CoMgCaH₆ (#129) was studied in r2SCAN, from the optical spectrum, where its plasma frequency ωp of the free electrons equals 2.05 eV.
SnGaSe (#164) was studied in r2SCAN, from the optical spectrum, where its plasma frequency ωp of the free electrons equals 3.87 eV.
Within r2SCAN, from the optical spectrum, Sc5O7 (C2/m) is found to have a plasma frequency ωp of the free electrons of 2.48 eV.
ScZnSe (#129) was studied in r2SCAN, from the optical spectrum, where its plasma frequency ωp of the free electrons equals 4.85 eV.